First-principles data

When Au₄Ti₃ in I4/mmm is calculated with HSE06 hybrid DFT, the density of states within about 0.2 eV of the Fermi level is 0.338 states/eV per atom, the spin polarisation near the Fermi level is 1.76 % and the largest spin moment on one atom is 0.673 μB. When TaMoReSe6 in Cm is calculated with optB88-vdW, the formation energy is -0.63 eV/atom. We ran HSE06 hybrid DFT on the Ga₂NbZr₃C₂ (112̄0) surface in P3m1 (4.9 Å film) and found that its computed band gap is 0.00 eV. We ran r2SCAN meta-GGA on Ni₂Pd₄Fe₃ in C2/m and found that its volume is 13.2 Å³/atom. When Ir₄TiSc₃ in P4/mmm is calculated with DFT (PBEsol), the lowest optical phonon at the zone centre (negative if imaginary) is 62.07 cm⁻¹. We ran SCAN+rVV10 on a neutral Se vacancy (site 1 of 2) in Y2Se3 in C2/m (30-atom cell, Y-rich) (remark: doubtful: it includes the strain energy of another functional's geometry) and found that its formation energy is 1.06 eV. We ran DFT (PBEsol) on Mn substituting for Cr in RbCdCrCl6 in P312 (1 in 6) and found that its substitution energy is 0.73 eV. When a neutral interstitial O atom (Oᵢ) in AlNb₂HfC₂ in P6₃/mmc (48-atom cell) is calculated with r2SCAN meta-GGA, the density of states within about 0.4 eV of the Fermi level is 0.291 states/eV per atom. When a neutral Au vacancy defect (VAu) in Bi₆AuPt in C2/m (32-atom cell) is calculated with HSE06 hybrid DFT, the density of states within about 0.4 eV of the Fermi level is 0.421 states/eV per atom. We ran HSEsol on the B4 MgS (112̄0) surface (18.1 Å film) and found that its computed band gap is 4.41 eV. We ran r2SCAN meta-GGA on the CoRuTa₂Si₂ (112̄0) surface in R3̄m (5.9 Å film) and found that its density of states within about 0.2 eV of the Fermi level is 0.777 states/eV per atom. When Ti6ZnTe2 in P-62m is calculated with DFT (PBEsol), the computed band gap is 0.00 eV. We ran r2SCAN meta-GGA on a slab cut parallel to the (111) plane of RhSr₂ (about 8 Å thick, with La for the outermost Sr) and found that its work function is 2.60 eV. When Pb2CdSeTe2 in P3m1 is calculated with M06-SX, the computed widest gap near the Fermi level is 0.889 eV and the computed gap between filled and empty levels is 0.889 eV. When the (100) surface of CaRh2GaSi in P4/nmm (8.2 Å film) is calculated with DFT (PBEsol), the density of states within about 0.2 eV of the Fermi level is 0.420 states/eV per atom. We ran MACE-MPA-0 (machine-learned potential) on Sc₈Te₅S₃Se₂ in P1 and found that its shear modulus (Hill average) is 32.62 GPa, its Young's modulus (Hill average) is 79.99 GPa, its highest zone-centre vibration of the computed cell is 263.4 cm⁻¹, its energy of mixing from Sc4Te4Se and Sc4S4Se in the C2/m structure is 41.18 meV/atom, its Poisson's ratio (Hill average) is 0.226 and its longitudinal speed of sound in a polycrystal is 4.398 km/s.